## ZnCdSeS (#6)
revPBE+D3 results
remark: doubtful: it includes the strain energy of another functional's geometry
Zn2SeS–Cd2SeS mixing energy (Pmn21 endmembers as reference): 8.169 meV/atom